{"compound": "La₄AgAuCu₂Se₈", "space_group": "P2", "method": "DFT-HSE06", "remark": "doubtful: it includes the strain energy of another functional's geometry", "La₂AuCuSe₄–La₂AgCuSe₄ mixing energy (Pma2 endmembers as reference) [meV/atom]": 0.166}